First-principles data

Compound; Case; Functional; Remark; ¹⁷O quadrupolar coupling constant C_Q [MHz]
melt-quenched amorphous InGaZnO4 (quench rate 270 K/ps); "O atom (bonded to 2 In and 2 Ga; 3.09 Å from the defect) at interstitial H (charge +1; as a hydroxyl; nearest metals Zn at 2.3 Å, In at 2.6 Å, Ga at 2.6 Å, Zn at 2.7 Å and In at 3.0 Å)"; LAK on r²SCAN geometries; "such values missed their lab check; a learned potential made the glass"; 2.78